First-principles data

Q: What does PBEsol give for the Σ21 (4-21)[11-2] symmetric tilt grain boundary in fcc Cu (remark: not checked against measurements)?
A: The work of separation is 3.08 J/m².

Task: estimate the r²SCAN result for Ru5Si3 in Pbam (r2SCAN structure, axes c < a < b).
Answer: ballistic conductance per area (across the (111) plane) 0.551 ×10¹⁵ S/m²

Q: What does r²SCAN give for a B–vacancy defect pair (B_C–V_C) in 3C-SiC in F-43m (in its lowest form at each charge) (remark: not checked against measurements)?
A: The relaxation volume (charge 0) is 3.5 Å³, the slope of the formation energy with tensile biaxial strain in the (001) plane (charge 0, minimum over orientations) is -142 meV/%, the slope of the formation energy with tensile biaxial strain in the (001) plane (charge 0, maximum over orientations) is 80 meV/%, the slope of the formation energy with tensile strain under uniaxial stress along [110] (charge 0, minimum over orientations) is -80 meV/% and the slope of the formation energy with tensile strain under uniaxial stress along [110] (charge 0, maximum over orientations) is 53 meV/%.

Q: What does HSE06 give for a H–H defect pair (H_i–H_i) in alpha-quartz SiO2 (charge -1, spin 1/2, about C2 symmetry, nucleus: O with 2 Si at 1.58 to 1.73 Å, 2.23 Å from the atom with the most spin, mean of 2 alike) (remark: this charge is never the stable one)?
A: The isotropic ¹⁷O hyperfine coupling a is 2.83 MHz, the axial ¹⁷O hyperfine coupling b (A∥ = a + 2b) is -5.35 MHz, the quadrupole coupling eQVzz/h of ¹⁷O is -4.68 MHz, the field-gradient asymmetry η is 0.59, the net spin on the atom (in its Voronoi cell) is 0.025 electrons and the net p spin on the atom (in its PAW sphere) is 0.019 electrons.

Task: estimate the LAK on r2SCAN geometries result for a Zn atom (bonded to 4 O; 2.71 Å from the defect) at interstitial H (charge +1; as a hydroxyl; nearest metals Ga at 2.4 Å, In at 2.6 Å, Zn at 2.7 Å, Zn at 2.7 Å and Ga at 2.9 Å) in amorphous InGaZnO4 (cooled at 3 K/ps) (remark: such values missed their lab check; a learned potential made the glass).
Answer: quadrupole coupling C_Q of ⁶⁷Zn 16.3 MHz

Q: What does PBEsol on r2SCAN geometries give for substitutional Te on the Sb site at the (111) intrinsic stacking fault in GaSb in F-43m (charge +1) (remark: not checked against measurements)?
A: The segregation energy (on the site nearest the fault plane, negative if bound, from the side of the polar fault on which the guest's energy is lower) is -0.026 eV.

Q: What does TASK give for an O vacancy near the interface of SiO2 on Si(001) (0.6 Å into the amorphous SiO2 from interface 2, at a site bonded to 2 Si) (remark: one site in one model; the same calculation in HSE06 missed its lab check)?
A: The effective correlation energy U (charge +1) is -1.78 eV.

Q: What does transition-state theory on r2SCAN+rVV10 give for the reaction MoCl5 → MoCl4* + Cl* at a full inhibitor layer of butanethiol (bound by BuSH + OH* → C4H9S* + H2O; 3.0 per nm²), less one molecule per cell, on hydroxylated m-ZrO2(-111) with 4.5 × 10¹⁴ bridging OH/cm² (1.33 nm² cell, gas at 10 Pa) (remark: not checked against measurements; from a constrained structure, not a true saddle; the true top may be higher; with estimated vibrations)?
A: The log10 of the prefactor of the reaction from the adsorbed state in s⁻¹ (400 °C) is 13.6 and the log10 of the rate constant of the reaction from the adsorbed state in s⁻¹ (400 °C) is 5.1.